{"formula": "ordered K0.4Na0.6Br", "sg": "C2/m, No. 12", "xc": "DFT-LDA", "remark": "doubtful: it includes the strain energy of another functional's geometry", "E_f [eV per atom]": -1.85}
{"formula": "Ba3MgTa2O9", "sg": "P-3m1", "xc": "HSE06 hybrid DFT", "E_f [eV per atom]": -3.12}